First-principles data

According to PBE, Ge2Si5C5 (Cm, monoclinic) (at p = 1.5 GPa) (remark: doubtful) has a near-Fermi-level density of states (DOS, window half-width ≈ 0.4 eV) of 0.128 states/eV per atom.
According to PBE+U, GdNi4P2 (P4_2/mnm, tetragonal) has an average volume per atom of 13.1 Å³/atom.
According to PBEsol, FeNiP2Br2 (Pm, monoclinic) (-1.2% (001) biaxial strain) has a lattice constant a of 5.211 Å, a lattice parameter b of 3.346 Å, a lattice parameter c of 5.646 Å, a crystal density of 5.677 g/cm3, an average nearest-neighbor distance of 2.254 Å and a minimum distance from P to its nearest neighbors of 2.146 Å.
At the PET-OMat-S (machine-learned potential) level, GdCo2SnGe (I4mm, tetragonal) shows an average volume per atom of 18.0 Å³/atom.